According to r2SCAN+rVV10, NiBi4 in P4/nbm has an unscreened Drude plasma energy of 4.99 eV, a lowest principal unscreened plasma frequency of 4.93 eV, an energy of the lowest plasmon mode of 14.79 eV, a plasmonic quality factor −ε_1/ε_2 at 633 nm of 0.32, a fraction of incident sunlight absorbed by an opaque specimen of 30 % and a fraction of daylight transmitted by a 10-nm-thick film of 13 %.
At the DFT (r2SCAN) level, ZnCu8La3 in P3m1, #156 shows an unscreened Drude plasma energy of 2.86 eV, a lowest principal unscreened plasma frequency of 2.08 eV, an energy of the lowest plasmon mode of 12.11 eV, a plasmonic quality factor −ε_1/ε_2 at 633 nm of 0.41, a fraction of incident sunlight absorbed by an opaque specimen of 36 % and a fraction of daylight transmitted by a 10-nm-thick film of 24 %.
At the DFT (r2SCAN) level, BaRh2Zn3 in P6/mmm shows an unscreened Drude plasma energy of 3.13 eV, a lowest principal unscreened plasma frequency of 2.85 eV, an energy of the lowest plasmon mode of 9.95 eV, a plasmonic quality factor −ε_1/ε_2 at 633 nm of 0.06, a fraction of incident sunlight absorbed by an opaque specimen of 47 % and a fraction of daylight transmitted by a 10-nm-thick film of 34 %.
According to DFT (r2SCAN), Al3Pt4Ca2Ge in P-4m2, #115 has an unscreened Drude plasma energy of 4.47 eV, a lowest principal unscreened plasma frequency of 3.09 eV, an energy of the lowest plasmon mode of 13.72 eV, a plasmonic quality factor −ε_1/ε_2 at 633 nm of 0.54, a fraction of incident sunlight absorbed by an opaque specimen of 32 % and a fraction of daylight transmitted by a 10-nm-thick film of 29 %.
At the DFT (r2SCAN) level, Al2Ir3Ti in P4/mmm, #123 shows an unscreened Drude plasma energy of 5.53 eV, a lowest principal unscreened plasma frequency of 5.21 eV, an energy of the lowest plasmon mode of 7.57 eV, a fraction of incident sunlight absorbed by an opaque specimen of 47 %, a fraction of daylight transmitted by a 10-nm-thick film of 26 % and a spectral extent of optical hyperbolicity of 0.00 eV.
According to DFT (r2SCAN), Cu2Au4Al in I4/mmm has an unscreened Drude plasma energy of 6.40 eV, a lowest principal unscreened plasma frequency of 6.11 eV, a plasmonic quality factor −ε_1/ε_2 at 633 nm of 1.1, a fraction of incident sunlight absorbed by an opaque specimen of 27 %, a fraction of daylight transmitted by a 10-nm-thick film of 37 % and a spectral extent of optical hyperbolicity of 0.00 eV.
According to DFT (r2SCAN), Co3CrTa2 in R-3m, #166 has an unscreened Drude plasma energy of 2.76 eV, a lowest principal unscreened plasma frequency of 2.66 eV, an energy of the lowest plasmon mode of 20.67 eV, a fraction of incident sunlight absorbed by an opaque specimen of 38 %, a fraction of daylight transmitted by a 10-nm-thick film of 14 % and a spectral extent of optical hyperbolicity of 0.00 eV.
According to DFT (r2SCAN), CuPtSrGe2 in I-4m2, #119 has an unscreened Drude plasma energy of 5.46 eV, a lowest principal unscreened plasma frequency of 5.30 eV, an energy of the lowest plasmon mode of 14.35 eV, a plasmonic quality factor −ε_1/ε_2 at 633 nm of 0.18, a fraction of incident sunlight absorbed by an opaque specimen of 42 % and a fraction of daylight transmitted by a 10-nm-thick film of 49 %.
According to DFT (r2SCAN), Cu3Pd4Ta in I4/mmm, #139 has an unscreened Drude plasma energy of 3.70 eV, a lowest principal unscreened plasma frequency of 3.46 eV, a fraction of incident sunlight absorbed by an opaque specimen of 40 %, a fraction of daylight transmitted by a 10-nm-thick film of 12 %, a spectral extent of optical hyperbolicity of 0.00 eV and an interband ε_2 averaged over 800–2500 nm of 29.
At the DFT (r2SCAN) level, MgRhSn in P-62m shows an unscreened Drude plasma energy of 4.51 eV, a lowest principal unscreened plasma frequency of 4.24 eV, an energy of the lowest plasmon mode of 16.18 eV, a plasmonic quality factor −ε_1/ε_2 at 633 nm of 0.42, a fraction of incident sunlight absorbed by an opaque specimen of 40 % and a fraction of daylight transmitted by a 10-nm-thick film of 36 %.
At the DFT (r2SCAN) level, PtLa in Pnma, #62 shows an unscreened Drude plasma energy of 3.69 eV, a lowest principal unscreened plasma frequency of 3.09 eV, an energy of the lowest plasmon mode of 11.62 eV, a fraction of incident sunlight absorbed by an opaque specimen of 47 %, a fraction of daylight transmitted by a 10-nm-thick film of 28 % and a spectral extent of optical hyperbolicity of 0.00 eV.
At the DFT (r2SCAN) level, WRh5 in Cmmm shows an unscreened Drude plasma energy of 5.42 eV, a lowest principal unscreened plasma frequency of 4.63 eV, an energy of the lowest plasmon mode of 9.67 eV, a plasmonic quality factor −ε_1/ε_2 at 633 nm of 0.33, a fraction of incident sunlight absorbed by an opaque specimen of 27 % and a fraction of daylight transmitted by a 10-nm-thick film of 8 %.
At the DFT (r2SCAN) level, YSc2PdO in P4/mmm shows an unscreened Drude plasma energy of 3.20 eV, a lowest principal unscreened plasma frequency of 3.04 eV, an energy of the lowest plasmon mode of 8.11 eV, a fraction of incident sunlight absorbed by an opaque specimen of 50 %, a fraction of daylight transmitted by a 10-nm-thick film of 34 % and a spectral extent of optical hyperbolicity of 0.00 eV.
At the DFT (r2SCAN) level, V3Ta3Sb2 in R32, #155 shows an unscreened Drude plasma energy of 1.96 eV, an energy of the lowest plasmon mode of 20.31 eV, a fraction of incident sunlight absorbed by an opaque specimen of 41 %, a fraction of daylight transmitted by a 10-nm-thick film of 17 %, a spectral extent of optical hyperbolicity of 0.00 eV and an interband ε_2 averaged over 800–2500 nm of 44.
At the DFT (r2SCAN) level, Sr2CuAuAl4 in Amm2 shows an unscreened Drude plasma energy of 4.38 eV, a lowest principal unscreened plasma frequency of 3.80 eV, an energy of the lowest plasmon mode of 11.64 eV, a fraction of incident sunlight absorbed by an opaque specimen of 43 %, a fraction of daylight transmitted by a 10-nm-thick film of 29 % and a spectral extent of optical hyperbolicity of 0.00 eV.
At the DFT (r2SCAN) level, Al3Au2IrZr3 in P-62m, #189 shows an unscreened Drude plasma energy of 2.68 eV, a lowest principal unscreened plasma frequency of 2.06 eV, an energy of the lowest plasmon mode of 15.78 eV, a fraction of incident sunlight absorbed by an opaque specimen of 47 %, a fraction of daylight transmitted by a 10-nm-thick film of 24 % and a spectral extent of optical hyperbolicity of 0.00 eV.
At the DFT (r2SCAN) level, CuMgGe in I4/mmm, #139 shows an unscreened Drude plasma energy of 5.65 eV, a lowest principal unscreened plasma frequency of 4.53 eV, an energy of the lowest plasmon mode of 15.46 eV, a plasmonic quality factor −ε_1/ε_2 at 633 nm of 0.32, a fraction of incident sunlight absorbed by an opaque specimen of 37 % and a fraction of daylight transmitted by a 10-nm-thick film of 34 %.
According to DFT (r2SCAN), FeMoB2 in Amm2, #38 has an unscreened Drude plasma energy of 4.64 eV, a lowest principal unscreened plasma frequency of 4.46 eV, an energy of the lowest plasmon mode of 23.87 eV, a fraction of incident sunlight absorbed by an opaque specimen of 42 %, a fraction of daylight transmitted by a 10-nm-thick film of 21 % and a spectral extent of optical hyperbolicity of 0.00 eV.
According to DFT (r2SCAN), Cu2Pt7Sr3 in R-3m, #166 has an unscreened Drude plasma energy of 3.22 eV, a lowest principal unscreened plasma frequency of 2.40 eV, an energy of the lowest plasmon mode of 21.52 eV, a plasmonic quality factor −ε_1/ε_2 at 633 nm of 0.28, a fraction of incident sunlight absorbed by an opaque specimen of 40 % and a fraction of daylight transmitted by a 10-nm-thick film of 23 %.
At the DFT (r2SCAN) level, MgAg6Ga in P4/mmm shows an unscreened Drude plasma energy of 7.42 eV, a lowest principal unscreened plasma frequency of 7.32 eV, a plasmonic quality factor −ε_1/ε_2 at 633 nm of 2.1, a fraction of incident sunlight absorbed by an opaque specimen of 17 %, a fraction of daylight transmitted by a 10-nm-thick film of 37 % and a spectral extent of optical hyperbolicity of 0.00 eV.
According to DFT (r2SCAN), Th2CoAu in P21/m has an unscreened Drude plasma energy of 3.91 eV, a lowest principal unscreened plasma frequency of 3.60 eV, an energy of the lowest plasmon mode of 13.18 eV, a plasmonic quality factor −ε_1/ε_2 at 633 nm of 0.21, a fraction of incident sunlight absorbed by an opaque specimen of 35 % and a fraction of daylight transmitted by a 10-nm-thick film of 19 %.
According to DFT (r2SCAN), Pt2NdGe2 in P4/nmm, #129 has an unscreened Drude plasma energy of 4.70 eV, a lowest principal unscreened plasma frequency of 2.82 eV, an energy of the lowest plasmon mode of 16.18 eV, a plasmonic quality factor −ε_1/ε_2 at 633 nm of 0.37, a fraction of incident sunlight absorbed by an opaque specimen of 42 % and a fraction of daylight transmitted by a 10-nm-thick film of 42 %.
According to DFT (r2SCAN), CaGa2Al4 in Cmmm has an unscreened Drude plasma energy of 6.37 eV, a lowest principal unscreened plasma frequency of 4.87 eV, an energy of the lowest plasmon mode of 14.21 eV, a plasmonic quality factor −ε_1/ε_2 at 633 nm of 0.19, a fraction of incident sunlight absorbed by an opaque specimen of 30 % and a fraction of daylight transmitted by a 10-nm-thick film of 11 %.
According to r2SCAN+rVV10, Bi4AuPd in I4/mcm, #140 has an unscreened Drude plasma energy of 4.34 eV, an energy of the lowest plasmon mode of 12.18 eV, a plasmonic quality factor −ε_1/ε_2 at 633 nm of 0.25, a fraction of incident sunlight absorbed by an opaque specimen of 32 %, a fraction of daylight transmitted by a 10-nm-thick film of 15 % and a spectral extent of optical hyperbolicity of 0.00 eV.